According to r2SCAN, CaLa3Al8 [No. 160] has a Ca-site V_zz of 0.13 ×10²¹ V/m², an asymmetry parameter η of the Ca EFG tensor of 0.00, an abs(C_Q) for Ca of 0.131 MHz and a highest ν_NQR(Ca) of 0.028 MHz. According to r2SCAN+rVV10, Y4PtPTe2 [P2/m] has an average QTAIM charge of Y of 1.76 e, an average QTAIM charge of Pt of -2.26 e, an average QTAIM charge of P of -2.01 e and an average QTAIM charge of Te of -1.40 e. According to r2SCAN+rVV10, Y6GeSe4 [Cmcm] has a Se 4p orbital occupancy per atom of 4.6 and a centre of gravity of the occupied Se 4p states with respect to the Fermi energy of -4.99 eV. At the r2SCAN level, PrNi2 [Fd-3m] shows a formation enthalpy of -0.2 eV atom⁻¹. According to r2SCAN+U, NpO2Cl2 [Pnma] has a largest spin magnetic moment in an atom-centered sphere of 0.79 μ_B and an energy difference E_non-AM − E_AM between the most stable non-altermagnetic and altermagnetic orders of -0.9 meV per magnetic atom. According to r2SCAN+SOC, ScFePd6 [No. 225] has a spin magnetization of 0.43 T. At the r2SCAN+U+rVV10 level, cesium nickel tribromide (CsNiBr3) [No. 194] shows a ⟨μ_spin(Ni)⟩ including induced moments of 2 μ_B. According to r2SCAN, TaMnRuSi [No. 216] has a volume-normalized absorption cross section of a small nanosphere in water (400–700 nm) of 4.6 μm²/μm³ and a volume-normalized absorption cross section of a small nanosphere in water (700–1350 nm) of 0.54 μm²/μm³. At the r2SCAN+rVV10 level, Ra2SiSe2S2 [P21/m] shows a formation enthalpy of -1.8 eV atom⁻¹. According to r2SCAN, Ti2V3Al3 [No. 47] has a density of states at the Fermi energy of 0.44 per eV per atom. According to r2SCAN+rVV10, NH4Be(NH3)F3·NH3 [No. 19] has an energy separation ΔE to the next valence band of 0.00 eV. According to HSE06, PaGeO4Br [No. 12] has a calculated direct gap E_g^dir of 3.05 eV, a calculated electronic band gap E_g with SOC included of 2.92 eV and a calculated minimum direct band gap with spin-orbit coupling of 2.92 eV. At the r2SCAN level, Mg5Ga4Sn [No. 123] shows a N(E_F) with SOC of 0.34 per eV per atom. According to r2SCAN+U, K2Ni(CO3)(PO4) [No. 11] has a K 3p orbital occupancy per atom of 6.0, an occupied K 3p band center relative to the valence band maximum of -11.50 eV, a Ni 3d orbital occupancy per atom of 8.1, an occupied Ni 3d band center relative to the valence band maximum of -3.36 eV, a C 2p orbital occupancy per atom of 1.4 and an occupied C 2p band center relative to the valence band maximum of -6.58 eV. At the r2SCAN level, Ba6Mg11F34 [P-1] shows an average Bader volume of Ba of 23.1 Å³, an average Bader volume of Mg of 4.4 Å³ and an average Bader volume of F of 14.2 Å³. According to r2SCAN+rVV10, Na2Cu(C5O5)2·6H2O [No. 2] has a net spin moment of 0.0 μB per atom.